[LDA] AlN (wurtzite), Ca content 8.33% and Zr content 8.33% of cation sites, (0001) film, -3% biaxial strain, one Al₄₀Ca₄Zr₄N₄₈ SQS, lowest-barrier unconstrained switching path found, 48 f.u. (remark: not checked against measurements): ferroelectric switching barrier = 77.3 meV per formula unit
[r2SCAN+rVV10] a-SiO₂ with OH:Si = 1:6 (Si₃₆O₇₅H₆ cell), reaction Si-O + CH3OH → Si-OCH3 + H-O of one molecule with one Si-O bond, attack at the Si of one SiO4 unit, 1.61 Å bond taken as typical, leaving O shared by 2 Si with a bridging angle of 156° (remark: barely checked against measurements; the glass is a bond-switching model; probably about 0.2 eV too low, to judge by coupled cluster on molecules): energy of the activated complex relative to the free gas and the bare glass = 1.48 eV, activation energy relative to the molecule's lowest-energy state next to the bond = 2.01 eV
[PBEsol ΔSCF on r2SCAN geometries] amorphous SiO₂ sandwiched between Ru(0001) electrodes with 1.1 additional O atoms/nm², O atom (bonded to 1 Si at 1.61 Å and 1 Ru at 2.04 Å with an angle of 146°; 2.1 Å from the defect's centre; 2.0 Å into the amorphous SiO2 from the electrode's outer plane) at an O vacancy (3.8 Å into the amorphous SiO2 from the electrode's outer plane) in a stack (remark: atoms' shifts narrowly missed their lab check; one small model of the interface; the shift's zero is unsure by a few tenths of an eV): ΔE_B(O 1s) relative to the mean E_B 3 to 5.5 Å from the metal in amorphous SiO₂ without the defect = -2.26 eV, O 1s binding-energy shift excluding final-state screening, referenced to the average 3 to 5.5 Å from the metal in amorphous SiO₂ without the defect = -0.40 eV, core-hole screening contribution to the O 1s binding energy shift, referenced to the average over sites 3–5.5 Å from the metal in defect-free a-SiO₂ = -1.86 eV
[RPBE//r2SCAN+rVV10] β-ZrF4(100), ligand transfer F* + CH3COOH → CH3COO* + HF, which hands CH3COO to a top Zr atom (originally bonded to 6 F), 1.54 nm² cell (remark: not checked against measurements): adsorption energy E_ads prior to reaction, with negative values for exothermic adsorption = -0.53 eV, reaction energy before product desorption, relative to the separated reactants = 0.89 eV, net reaction energy including product desorption, relative to the separated reactants, for the lowest-energy surface form found = 0.21 eV
[r²SCAN] reduced-density amorphous InGaZnO₄ (ρ = 5.53 g cm⁻³), In atom (bonded to 6 O; 3.60 Å from the defect) at an O vacancy holding two H (charge 0; as two H on metals; the missing O was bonded to 3 In and 1 Ga; nearest metals Ga at 1.9 Å, In at 2.3 Å, In at 2.4 Å, In at 2.8 Å and Zn at 3.3 Å) (remark: such values missed their lab check, which had only other elements; a learned potential made the glass; includes a lasting rearrangement of the glass; the sign means little, as η is near 1): ¹¹⁵In quadrupole coupling C_Q (eQV_zz/h) = 217 MHz, asymmetry parameter of the nuclear quadrupole interaction = 0.99
[TASK] an O vacancy with added Cl near the interface of SiO2 on Si3N4, 0.2 Å into the amorphous Si3N4 from interface 1 (remark: one site in one model; a metastable level in HSE06; the defect moves or rebonds away from this site; the same calculation in HSE06 missed its lab check): (0/-1) charge transition level above the a-Si₃N₄ VBM = 0.84 eV
[HSE06 + one-dimensional multiphonon theory] beta-silicon nitride, vacancy-carbon pair (V_N–C_Si), 3-fold Si-coordinated N site, mean distance 1.74 Å, total magnetic moment 1 μB for q = 0 and 0 μB for q = -1, metastable configuration for q = 0 (remark: such values missed their lab check badly, and real capture can be far faster): electron capture cross section by direct multiphonon emission at 300 K for the defect in charge state 0 = 6.1e-18 cm², electron capture cross section by direct multiphonon emission at 150 K for the defect in charge state 0 = 6.1e-18 cm², electron capture cross section by direct multiphonon emission at 450 K for the defect in charge state 0 = 9.4e-18 cm², electron capture coefficient C_n at 300 K by direct multiphonon capture, initial charge state 0 = 8.5e-11 cm³/s, apparent activation energy for thermally activated electron capture, from σ_n(T) near 300 K, capture at charge 0 = 0.02 eV
[PBE0-D3(BJ)//ωB97X-D3(BJ)] the gas-phase abstraction Cu(iPr-amd) + Cl → Cu(CH3CH(CH3)NC(CH2)NCH(CH3)CH3) + HCl, iPr-amd: N,N'-diisopropylacetamidinate (remark: the same calculation in ωB97M-V missed its lab check on activation energies; the saddle lies below the separated products; a lower saddle may exist): ΔH‡(298 K) relative to separated reactants on the doublet surface = -38.4 kJ/mol
[transition-state theory on RPBE//r2SCAN+rVV10] clean (101̄0) surface of GaN, reaction NH3(g) → NH2* + H* (dissociative adsorption; NH2 goes to the In atom and H to the N atom) at two bonded surface atoms (bare In and bare N), A = 1.32 nm² per surface cell (remark: r2SCAN+rVV10 missed its lab check on barriers): log10 k_ads→TS (k in s⁻¹) at 700 °C = 9.6, log10 k_ads→TS (k in s⁻¹) at 900 °C = 10.2, log10 k_ads→TS (k in s⁻¹) at 1100 °C = 10.7
[RPBE on r2SCAN geometries] molybdenum monocarbide (MoC) (P6̄m2), manganese diffusion via vacancies, replacing carbon, with a carbon-site vacancy as its partner (remark: the same calculation in r2SCAN missed its lab check): diffusion activation energy at constant vacancy concentration = 2.06 eV
[PW6B95-D3(BJ)//ωB97X-D3(BJ)] pre-reaction complex of the gas-phase protolysis Hf(OH)₃F + H₂O → Hf(OH)₄ + HF, singlet state (remark: not checked against measurements): 298 K enthalpy referenced to the isolated reactants = -52.2 kJ/mol
[LDA] (Be, Hf)-codoped GaN in the rocksalt structure (8.33% and 8.33% of cation sites, respectively), zero external stress, random alloy modelled by one Ga₄₀Be₄Hf₄N₄₈ SQS (remark: the same calculation in HSE06 missed its lab check): computed VBM–CBM gap (counting any defect levels) = 1.2 eV
[CCSD(T)//ωB97X-D3(BJ)] gas-phase dissociative electron attachment e⁻ + HfH(NMe2)2 → Hf(NMe2)2⁻ + H (remark: not checked against measurements): thermochemical reaction threshold ΔE(0 K) = 2.88 eV
[ωB97M-V//ωB97X-D3(BJ)] the gas-phase ion-pair formation e⁻ + Co(acac)(C2H4) → Co(C2H4)⁺ + acac⁻ + e⁻, acac: acetylacetonato (remark: not checked against measurements): thermochemical reaction threshold ΔE(0 K) = 7.96 eV
[HSE06 on r2SCAN geometries] amorphous In-Ga-Zn oxide (In:Ga:Zn = 2:1:2), O atom (bonded to 1 In, 1 Ga and 1 Zn; 3.42 Å from the defect) at an O vacancy holding one H (charge +1; as H on metal; the missing O was bonded to 1 In and 3 Zn; nearest metals Zn at 1.9 Å, Zn at 2.3 Å, Zn at 2.5 Å, In at 2.8 Å and Zn at 3.8 Å) (remark: such values missed their lab check; a learned potential made the glass): C_Q(¹⁷O) = 5.32 MHz
[PBEsol on rescaled r2SCAN geometries] an extra Cl atom in amorphous Al60Ti40, mean over cells, most stable site half filled in equilibrium with ideal Cl2 gas (remark: not checked against measurements; a site's energy may be too low, if the glass itself settled; a most stable site has a host atom moved to another place, and a lower one may have been missed; the glass itself settled at a site, which makes this unsure; a learned potential made the glass): log10 gas pressure (bar, 25 °C) = -20.6, log10 gas pressure (bar, 100 °C) = -14.6, log10 gas pressure (bar, 400 °C) = -4.1